Simulation summary

When CuPd (R-3m, #166) is calculated with BLYP, the N(E) within ~0.2 eV of E<sub>F</sub> is 0.507 states/eV per atom and the Fermi velocity averaged over the Fermi surface is 5.778 10⁵ m/s.
We ran DFT (PBEsol) on ordered AlP<sub>0.5</sub>Sb<sub>0.5</sub> (Ama2, #40) and found that its formation energy from the elements is -0.28 eV atom⁻¹.
We ran optPBE-vdW on AsS<sub>2</sub> (C2/m, #12) (uniaxial [010] strain of +2%, laterally clamped) and found that its computed E<sub>g</sub> (direct) is 1.398 eV.
We ran r²SCAN+D3(BJ) on CIN (R3m, #160) and found that its average electron effective mass is 0.91 m_0.
When VCu7Ge2 (I4/mmm) is calculated with MACE-MPA-0 (machine-learned potential), the formation energy from the elements is 0.19 eV atom⁻¹.
We ran HSE06 hybrid DFT on Lu2AsTe (P3m1) (remark: doubtful: it includes the strain energy of another functional's geometry) and found that its E − E(P63/mmc ordering) is 54.46 meV/atom.
We ran DFT (PBEsol) on PtTl2F6 (P-3m1) and found that its reflectance at 589 nm is 13.86 %, its index of refraction n for 589 nm light is 2.186, its 589 nm extinction coefficient is 0.003 and its index of refraction n for 193 nm light is 2.680.
We ran HSE06 hybrid DFT on yttrium platinum borocarbide (I4/mmm, #139) and found that its c<sub>33</sub> is 414.1 GPa, its c<sub>44</sub> is 70.11 GPa, its Voigt-Reuss-Hill Poisson ratio ν<sub>VRH</sub> is 0.304, its longitudinal sound velocity v<sub>l</sub> (polycrystalline) is 5.626 km s⁻¹, its polycrystalline transverse sound velocity is 2.984 km s⁻¹ and its Debye characteristic temperature from elastic data is 425.2 K.
We ran PBEsol0+SOC on LaAsO<sub>3</sub> (R3m, #160) and found that its lowest optical-branch frequency at the BZ center (negative for an imaginary mode) is 119.8 cm^-1.
We ran MACE-MPA-0 (machine-learned potential) on ordered BeHg<sub>0.5</sub>Zn<sub>0.5</sub>S<sub>2</sub> (Cm, #8) and found that its formation energy from the elements is -0.66 eV atom⁻¹.
When Rh<sub>4</sub>La<sub>3</sub>Ge<sub>4</sub> (Immm, #71) (under biaxial strain of +1.5% in the (001) plane) is calculated with DFT (PBEsol), the volume per atom is 20.2 Å3/atom.
When Al<sub>4</sub>Sc<sub>2</sub>InN<sub>7</sub> (R3m, #160) (under biaxial strain of -2% in the (0001) plane) is calculated with DFT (PBEsol), the volume per atom is 11.9 Å3/atom.
We ran MACE-MPA-0 (machine-learned potential) on Cu2In (I4/mmm) and found that its E − E(P63/mmc) is -53.83 meV/atom.
When SnMgS<sub>2</sub> (P4/nmm, #129) is calculated with DFT (PBEsol) (remark: doubtful: the cell is unstable against strain in DFT), the c<sub>11</sub> is 77.35 GPa, the c<sub>12</sub> is 17.52 GPa, the c<sub>13</sub> is 16.28 GPa, the c<sub>33</sub> is 49.78 GPa and the c<sub>44</sub> is -19.30 GPa.
We ran r2SCAN meta-GGA on Ni<sub>5</sub>V (Cmmm, #65) (-1.5% [001] uniaxial strain) and found that its N(E) within ~0.2 eV of E<sub>F</sub> is 1.057 states/eV per atom, its elastic strain energy is 1.230 meV/atom and its tension-positive uniaxial stress is -2.472 GPa.
We ran r²SCAN+D3(BJ) on C2H2BClF3N (P-1) (at 1.5 GPa) and found that its lowest optical-branch frequency at the BZ center (negative for an imaginary mode) is 52.72 cm^-1.